molybdenum (#229), Mo vacancy at the 1/2⟨111⟩ edge dislocation line, Burgers vector 1/2⟨111⟩, line along ⟨112⟩, glide plane (110), one defect per 7.7 Å of line | r2SCAN on PBEsol geometries (remark: this method missed its lab check in other metals) | dislocation binding energy Eb (Eb > 0 means attraction) 2.14 eV
Si (Fd-3m), interstitial F at the Frank partial of interstitial type, Burgers vector 1/3⟨111⟩, line along ⟨110⟩, fault plane (111), core structure: 5/7 ring, with every atom fourfold, one defect per 15.4 Å of line | dielectric-dependent r2SCAN hybrid on r2SCAN geometries (remark: the same calculation in r2SCAN missed its lab check) | segregation energy to the dislocation for charge state +1, sign chosen so that positive means attraction 1.20 eV
silicon carbide (#186), interstitial carbon at the basal 30° Shockley partial with an silicon core, 4H polytype, Burgers vector 1/3⟨1-100⟩, line along ⟨11-20⟩, glide plane (0001), core structure: glide set, with its core atoms paired along the line, one defect per 12.3 Å of line | dielectric-dependent r2SCAN hybrid on r2SCAN geometries (remark: the same calculation in r2SCAN missed its lab check in Si) | defect–dislocation interaction energy at EF = Eg/2 above the VBM, attraction counted as positive, charge +1 at the core and 0 in bulk 2.18 eV
gallium arsenide (#216), substitutional Zn on the Ga site at the Ga-core 30° Shockley partial, Burgers vector 1/6⟨112⟩, line along ⟨110⟩, glide plane (111), core structure: glide set, with its core atoms paired along the line, one defect per 16.0 Å of line | dielectric-dependent r2SCAN hybrid on r2SCAN geometries (remark: the same calculation in r2SCAN missed its lab check in Si; includes the potential of a charged line, which depends on the cell) | defect–dislocation interaction energy at EF = Eg/2 above the VBM, attraction counted as positive, charge +1 at the core and -1 in bulk 0.23 eV
tungsten (#229), substitutional Mn on the W site at the 1/2⟨111⟩ screw dislocation, Burgers vector 1/2⟨111⟩, line along ⟨111⟩, one defect per 8.2 Å of line | RPBE on PBEsol geometries (remark: the same calculation in r2SCAN missed its lab check) | dislocation binding energy Eb (Eb > 0 means attraction) 0.46 eV
Ir (Fm-3m), interstitial B at the 1/2⟨110⟩ 60° dislocation, Burgers vector 1/2⟨110⟩, line along ⟨110⟩, glide plane (111), one defect per 8.1 Å of line | PBEsol (remark: the same calculation in r2SCAN missed its lab check in other metals) | dislocation binding energy Eb (Eb > 0 means attraction) 1.26 eV
gallium nitride (#186), Mn substituting for Ga at a c-type threading screw dislocation (TSD), Burgers vector [0001], line along [0001], lowest core structure found, one defect per 10.4 Å of line | HSE06 on r2SCAN geometries (remark: the same calculation in r2SCAN missed its lab check in Si) | segregation energy to the dislocation with EF at VBM + 1.36 eV, sign chosen so that positive means attraction 2.01 eV | segregation energy to the dislocation with EF at VBM + 3.07 eV, sign chosen so that positive means attraction 1.05 eV
Cu (Fm-3m), interstitial O at the 1/2⟨110⟩ edge dislocation, Burgers vector 1/2⟨110⟩, line along ⟨112⟩, glide plane (111), one defect per 8.7 Å of line | RPBE on PBEsol geometries (remark: the same calculation in r2SCAN missed its lab check) | dislocation binding energy Eb (Eb > 0 means attraction) 0.49 eV
rhodium (#225), Sn solute substituting for Rh at the edge dislocation with Burgers vector 1/2⟨110⟩, Burgers vector 1/2⟨110⟩, line along ⟨112⟩, glide plane (111), one defect per 9.3 Å of line | PBEsol (remark: the same calculation in r2SCAN missed its lab check in other metals) | dislocation binding energy Eb (Eb > 0 means attraction) 0.68 eV